According to PBEsol+DMFT, cubic Mo6PtAl (space group Pm-3) has a largest lasting moment of a d shell in the paramagnet of 0.046 μB, a largest instantaneous moment of a d shell of 1.762 μB and a mass enhancement of the quasiparticles of 1.097. At the PBEsol+DMFT level, MnP-type NiSi (space group Pnma) shows a largest lasting moment of a d shell in the paramagnet of 0.000 μB, a largest instantaneous moment of a d shell of 0.973 μB and a mass enhancement of the quasiparticles of 1.105. According to PBEsol+DMFT, ZrMoGe2Sb2 (space group P4mm) has a largest lasting moment of a d shell in the paramagnet of 0.159 μB, a largest instantaneous moment of a d shell of 1.746 μB and a mass enhancement of the quasiparticles of 1.064. At the PBEsol+DMFT level, antiperovskite Cr3GaN (space group Pm-3m) shows a largest lasting moment of a d shell in the paramagnet of 0.769 μB, a largest instantaneous moment of a d shell of 2.163 μB and a mass enhancement of the quasiparticles of 1.821. According to PBEsol+DMFT, full-Heusler CrCo2Al (+1% isotropic strain within the (001) plane) has a largest lasting moment of a d shell in the paramagnet of 2.288 μB and a largest instantaneous moment of a d shell of 2.873 μB. At the PBEsol+DMFT level, L12 AuNi3 shows a largest lasting moment of a d shell in the paramagnet of 0.397 μB, a largest instantaneous moment of a d shell of 1.028 μB and a mass enhancement of the quasiparticles of 2.709. At the PBEsol+DMFT level, orthorhombic NbCuZn2 (space group Cmmm) shows a largest lasting moment of a d shell in the paramagnet of 0.096 μB, a largest instantaneous moment of a d shell of 1.760 μB and a mass enhancement of the quasiparticles of 1.089. According to PBEsol+DMFT, cubic ordered Hf0.5Ti0.5Ta2 (space group F-43m) has a largest lasting moment of a d shell in the paramagnet of 0.487 μB, a largest instantaneous moment of a d shell of 1.628 μB and a mass enhancement of the quasiparticles of 1.112. According to PBEsol+DMFT, YMoGe (space group P4/nmm) has a largest lasting moment of a d shell in the paramagnet of 0.074 μB, a largest instantaneous moment of a d shell of 1.747 μB and a mass enhancement of the quasiparticles of 1.037. At the PBEsol+DMFT level, CuAgCoBr4 (space group I-4) shows a largest lasting moment of a d shell in the paramagnet of 2.901 μB and a largest instantaneous moment of a d shell of 2.921 μB. According to PBEsol+DMFT, tetragonal ZrRhAg2 (space group I4/mmm) has a largest lasting moment of a d shell in the paramagnet of 0.000 μB, a largest instantaneous moment of a d shell of 1.169 μB and a mass enhancement of the quasiparticles of 1.021. According to PBEsol+DMFT, Sc2Mn2CoNi3 (space group Fmmm) has a largest lasting moment of a d shell in the paramagnet of 3.537 μB and a largest instantaneous moment of a d shell of 3.688 μB.